Within r2SCAN ΔSCF on r2SCAN+rVV10 geometries, a surface O atom (bonded to H, and to C of the adsorbate; accepting an H bond from O, donating an H bond to O; 0.6 Å above the adsorbate-free surface's top heavy atom) beside reacted CH2 (turned into CH3O (with OH from the slab, on Si)) on (0001)-oriented crystalline SiO2 (α-quartz) with 9.7 geminal surface hydroxyls per nm² (coverage 0.70 per nm²) (remark: its lab check passed, but had no case like this; other products may be lower) is found to have an O 1s core-level binding energy (CLBE, from the surface's pre-adsorption vacuum level, aligned to one measured peak) of 538.60 eV, an O 1s relative binding energy (substrate line set to zero) of 0.59 eV, an O 1s CLS in the initial-state approximation, relative to the substrate peak of 0.20 eV and a final-state contribution to the O 1s core-level shift relative to the substrate peak of 0.39 eV.